amorphous InGaZnO4 (a-InGaZnO4), O atom (bonded to 2 In and 1 Zn; 3.98 Å from the defect) at an O vacancy holding one H (charge -1; as H on metal; the missing O was bonded to 3 In and 1 Zn; nearest metals In at 2.1 Å, Zn at 2.3 Å, In at 2.5 Å, In at 2.8 Å and Ga at 3.0 Å) by DFT-r2SCAN (remark: not checked against measurements; a learned potential made the glass; it may ionize in a larger cell; metals trap two of the electrons, and in HSE06 such forms are almost never as stable as charge +1; includes a lasting rearrangement of the glass; without the cell's charged background, about 0.2 eV higher per unit of positive charge; with the core hole its sign may differ) → initial-state O 1s binding-energy shift (relative to its element's mean in the defect-free film) -0.35 eV, initial-state O 1s binding-energy shift (relative to the same atom without the defect) 0.17 eV